We ran optB88-vdW//rev-vdW-DF2 on CH3OH* on Ru(10-15) bearing 2.4 pre-adsorbed N,N′-dimethylacetamidinate (Me-amd) ligands per nm² (1.69 nm² cell, Me-amd: N,N'-dimethylacetamidinate) (remark: the same calculation in rev-vdW-DF2 missed its lab check on clean surfaces; the clean surface's cell may differ in width) and found that its change in adsorption energy relative to the clean surface (positive = weaker binding) is 0.26 eV.